DFT results

The (10-10) surface of Y3PtPd2In3 (P-62m, #189) (6.6 Å thin film) was studied in DFT (r2SCAN) (remark: doubtful), where its density of states within about 0.2 eV of the Fermi energy equals 0.727 states/eV per atom.

Within WC, the (010) surface of Au3In5Sb (Imm2, #44) (13.9 Å thin film) is found to have a density of states within about 0.2 eV of the Fermi energy of 0.445 states/eV per atom.

The (11-20) surface of MgCuS2 (P3m1) (3.8 Å film) was studied in MGGAC, where its density of states within about 0.2 eV of the Fermi energy equals 0.660 states/eV per atom.

Sc2InS (R-3m, #166) was studied in DFT (r2SCAN), where its density of states within about 0.2 eV of the Fermi energy equals 0.472 states/eV per atom and its Fermi velocity averaged over the Fermi surface equals 4.463 10⁵ m/s.

The (0001) surface of Nb2W5 (R-3m, #166) (19.3 Å thin film) was studied in MGGAC, where its density of states within about 0.2 eV of the Fermi energy equals 0.595 states/eV per atom.

Within MS-B86bl, the (101) surface of Sr4SnP (P4/mmm) (13.1 Å film) is found to have a density of states within about 0.2 eV of the Fermi energy of 0.548 states/eV per atom.

IrAl3 (Cmcm, #63) was studied in r²SCAN+rVV10, where its density of states within about 0.2 eV of the Fermi energy equals 0.202 states/eV per atom.

Within hybrid DFT (HSE06), Sr2Pd3 (Cmce, #64) is found to have a density of states within about 0.2 eV of the Fermi energy of 0.200 states/eV per atom.